Computed values

We ran r2SCAN on RuAuF6 (space group R-3m) and found that its total magnetic moment per atom is 0.38 Bohr magnetons per atom.
When Mn$_4$VPtC$_2$ (space group Immm) is calculated with HSE06, the theoretical band gap is 0.00 eV.
When LiLuNiSi (space group F-43m) (on the lattice of LiScNiSi) is calculated with SCAN, the largest on-site spin moment is 0.000 μB.
We ran MACE-MPA-0 (machine-learned potential) on In<sub>2</sub>Ga<sub>3</sub>N<sub>4</sub>Sb (space group #8) and found that its G<sub>VRH</sub> is 40.61 GPa, its Hill Young's modulus E<sub>H</sub> is 106.4 GPa, its Poisson's ratio from the Hill-averaged bulk and shear moduli is 0.310, its longitudinal sound speed in the polycrystalline material is 4.795 km/s, its polycrystalline shear wave velocity is 2.517 km/s and its θ<sub>D</sub> from the mean sound velocity is 332.8 K.
When Ga<sub>6</sub>K (space group #221) is calculated with vdW-DF2, the average volume per atom is 36.2 A^3/atom.
When Si<sub>3</sub>GeO<sub>8</sub> (space group #121) is calculated with r2SCAN+D3(BJ), the ρ is 3.696 g cm⁻³, the nearest-neighbor distance averaged over all atoms is 1.652 Å, the lattice parameter a is 4.070 Å, the unit-cell edge length c is 15.45 Å and the mean O-site bond distance (CN = 2) is 1.673 Å.
We ran PBEsol on Gd3O2F4 (space group I4/mmm) and found that its E<sub>form</sub> is -3.66 eV per atom.
When RbIBr<sub>2</sub> (space group #166) is calculated with PBE0-1/3+SOC, the theoretical minimum direct band gap is 4.367 eV.